Simulation summary

RhIr in C2/m by DFT-r2SCAN -> formation energy per atom 0.0 eV/atom
Rb2TiCl4 in I4/mmm by r²SCAN+U+rVV10 -> splitting between the top valence band and the next same-spin band 0.01 eV
NaInCl2F2 in P2/c by DFT-r2SCAN -> m_e* (10° from [101]) 0.60 m0, electron effective mass perpendicular to that direction 0.56 m0
Na2Cm2Ti3O10 in I4/mmm by DFT-HSE06 -> theoretical energy gap 3.5 eV
TbH2I in R-3m by r²SCAN+rVV10 -> conduction-band density-of-states effective mass 4.3 m0, effective conduction band density of states (300 K) 2.3e+20 cm⁻³, ΔE to next CB 0.52 eV, valence-band hole effective mass 0.43 m0, valence band DOS mass 0.63 m0, valence band effective density of states N_v at 300 K 1.3e+19 cm⁻³
Ru-Au-Zn compound RuAuZn in P4/nmm by DFT-r2SCAN -> Ru–Ru nearest-neighbor distance 2.56 Å, minimum Ru–Zn interatomic distance 2.68 Å, minimum Au–Zn interatomic distance 2.77 Å
C22H24O6S2 in P-1 by r²SCAN+rVV10 -> elastic modulus c24 3.2 GPa, elastic modulus c25 1.1 GPa, elastic modulus c26 -0.9 GPa, elastic modulus c34 2.5 GPa, elastic modulus c35 2.8 GPa, elastic modulus c36 2.6 GPa
half-Heusler ZrIrAs by r²SCAN shifted to the HSE06 gap -> absorption coefficient at 589 nm from direct transitions 7.9 per μm, photovoltaic efficiency limit of a 0.5 μm film from direct optical transitions 29.9 %
lithium chromium sulfide (LiCrS2) in P-3m1 by DFT-r2SCAN -> ∂E_g/∂p -0.9 meV/GPa, theoretical dE_g/d ln V 0.06 eV, theoretical derivative of the smallest direct gap with respect to ln V 3.43 eV, normalized volume derivative of the magnetic moment, (V/M)(dM/dV) 0.28, bulk modulus of elasticity 64.7 GPa
Na2IrF6 in P42/mnm by DFT-r2SCAN -> ⟨q_Bader⟩(Na) 0.91 e, ⟨q_Bader⟩(Ir) 2.18 e, ⟨q_Bader⟩(F) -0.67 e
Ca2Pt6GeP in Pmmn by DFT-r2SCAN -> Pt 5d orbital occupancy per atom 9.1, occupied Pt 5d band center relative to the Fermi level -3.37 eV, Ge 4s orbital occupancy per atom 1.5, occupied Ge 4s band center relative to the Fermi level -9.70 eV, Ge 4p orbital occupancy per atom 3.0, occupied Ge 4p band center relative to the Fermi level -4.13 eV
magnesium hafnium boride (MgHfB4) in P6/mmm by DFT-r2SCAN -> wavelength of the reflectance dip 400 nm, reflectivity at the bottom of the spectral dip 33 %
SrPd4SbP2 in P4/mmm by DFT-r2SCAN -> Pd 4d orbital occupancy per atom 9.3, occupied Pd 4d band center relative to the Fermi level -3.39 eV, Sb 5s orbital occupancy per atom 1.6, occupied Sb 5s band center relative to the Fermi level -10.27 eV, Sb 5p orbital occupancy per atom 3.4, occupied Sb 5p band center relative to the Fermi level -4.21 eV
strontium cadmium plutonium oxide (Sr2CdPuO6) in P2_1/c by r²SCAN shifted to the HSE06 gap -> theoretical absorption onset energy minus bandgap 0.11 eV, threshold energy for direct absorption of 10 per micrometer 4.08 eV, absorption coefficient at 589 nm from direct transitions 0.00 per μm, photovoltaic efficiency limit of a 0.5 μm film from direct optical transitions 4.1 %
Rb2GdScS4 in P-3m1 by r²SCAN+rVV10 -> magnetization M 0.0 μ_B/atom
barium ruthenium silicide (BaRu2Si2) in Fddd by DFT-r2SCAN -> elastic modulus c11 130 GPa, elastic modulus c12 76.4 GPa, elastic modulus c13 107 GPa, elastic modulus c22 215 GPa, elastic modulus c23 78.8 GPa, elastic modulus c33 198 GPa